DFT results

1. Cs2 Pa1 Sc2 Se6 in C2/m, #12: r2SCAN+rVV10 Pugh's ratio B/G 1.82, longitudinal speed of sound 3.48 km s⁻¹, transverse sound velocity 1.96 km s⁻¹, mean sound speed 2.18 km s⁻¹, Debye temperature 204 K, minimum lattice thermal conductivity 0.41 W/(m K)
2. C24H22I6S6 in P-1, #2: r2SCAN+rVV10 theoretical lowest direct bandgap including spin-orbit interaction 0.95 eV
3. YAg(SO4)2 in R-3: DFT-r2SCAN O 2p orbital occupancy per atom 4.9, occupied O 2p band center relative to the valence band maximum -3.11 eV
4. Al3 Mo1 Zr4 in P4/mmm, #123: DFT-r2SCAN CIE 1976 lightness 80, CIE a* -3, CIELAB b* 2, CIELAB chroma C* 3
5. Al1 La1 Zn1 in Ima2, #46: DFT-r2SCAN lanthanum 5d density of states at the Fermi energy per eV per lanthanum atom 0.51, lanthanum 4f density of states at the Fermi energy per eV per lanthanum atom 0.055, zinc 3d density of states at the Fermi energy per eV per zinc atom 0.007, aluminum 3p density of states at the Fermi energy per eV per aluminum atom 0.15
6. C9H13Cl3N2O in P-1, #2: r2SCAN+rVV10 shifted to the HSE06 gap index of refraction at 40° to the b-axis for a wavelength of 589 nm 1.52, refractive index for 589 nm light polarised at an angle of 49° to the a-axis 1.76, principal refractive index at 589 nm (axis inclined 22° to c) 1.89
7. F6 Mg1 Ta1 in C2/m, #12: DFT-r2SCAN magnetic moment 0.1 μB/atom
8. Mo2 Nb1 V6 in C2/m, #12: DFT-r2SCAN niobium 4d density of states at the Fermi energy per eV per niobium atom 0.67, vanadium 3d density of states at the Fermi energy per eV per vanadium atom 1.30, molybdenum 4d density of states at the Fermi energy per eV per molybdenum atom 0.46
9. UOIBr2 in C2/m: r2SCAN+rVV10 shifted to the HSE06 gap long-wavelength refractive index 2.30, clamped-ion dielectric permittivity ε(∞) 5.29, index of refraction at 589 nm 2.68, zero-frequency electronic birefringence Δn(0) 0.461, birefringence Δn at 589 nm 0.748, direct absorption onset at α = 1 μm⁻¹ 1.65 eV
10. Hf4 Ti3 in P63/m, #176: DFT-r2SCAN DOS at the Fermi level (SOC included) 0.86 per eV per atom, E_coh (SOC) 5.40 eV atom⁻¹
11. I1 La1 P1 in C2/m, #12: r2SCAN+rVV10 La 5d orbital occupancy per atom 1.8, La 4f orbital occupancy per atom 0.2, occupied La 4f band center relative to the valence band maximum -1.56 eV, P 3p orbital occupancy per atom 3.7, occupied P 3p band center relative to the valence band maximum -2.40 eV, I 5p orbital occupancy per atom 5.3
12. Ca2 N5 Nb1 W1 in Cmc21, #36: DFT-HSE06 theoretical band gap E_g 2.8 eV